La2GeI2 (space group R-3m, no. 166), temperature: 300; r2SCAN+D4; proportion of heat-carrying phonon scattering due to four-phonon interactions in an r2SCAN BTE calculation at 300 K: 11 %; phonon MFP at 50% of cumulative κL at 300 K from the Boltzmann transport equation with r2SCAN: 38.2 nm
ordered CaMg0.5Cd0.5 (space group Fm-3m, no. 225); PBEsol; resistivity of a square wire of width 8 nm at 300 K: 23.0 uOhm cm; phonon-limited mass resistivity at 300 K: 39.7 μΩ cm g/cm³
MgSnSe2 (space group R-3m); DD-r2SCANH with spin-orbit coupling; computed band gap: 0.84 eV
PaSb (space group Fm-3m); PBEsol; formation energy from the elements: -0.40 eV atom⁻¹
Mg2GeO4 (space group Fd-3m); r²SCAN; electronic contribution to the dielectric constant from r2SCAN: 3.16
NbRh3 (space group Pm-3m, no. 221); r²SCAN; computed band gap: 0.00 eV
PrRhAs (space group I4_1md, no. 109); r²SCAN (remark: 4f levels left out); computed band gap: 0.00 eV
SrBr2·H2O (space group Pnma, no. 62); r2SCAN+rVV10; highest Γ-point phonon frequency without LO–TO splitting: 3672 cm⁻¹; absolute Raman efficiency of the dominant line in the 120–400 cm⁻¹ window: 3.9 10⁻⁹ per cm and steradian; total Raman scattering efficiency in the 120–400 cm⁻¹ range (excluding LO modes): 15.6 10⁻⁹ per cm and steradian; peak area of the strongest Raman mode in the 120–400 cm⁻¹ region normalized to the area of the entire spectrum: 1 %
CIPS (CuInP2S6) (space group Cc, no. 9); r2SCAN+rVV10; piezoelectric d coefficient for hydrostatic loading: 8.2 pC/N; highest piezoelectric charge constant in shear: 11.4 pC/N; max. thickness-shear k²: 3.6 %
PbGeO3 (space group R-3, no. 148); r²SCAN; average electron effective mass: 0.91 m0
KLiZnO2 (space group C2/m, no. 12); r²SCAN; m*_DOS,e: 0.41 m0; m*e along the lightest axis: 0.33 m0; electron effective mass in the heaviest direction: 0.51 m0; interband spacing to the next-higher band at the electron band edge: 2.71 eV; density of states effective mass of holes mdh: 4.76 m0; minimum eigenvalue of the hole effective-mass tensor: 1.93 m0
Tc3CoSi2 (space group P4/mmm, no. 123); PBE; net magnetization: 0.00 μB/atom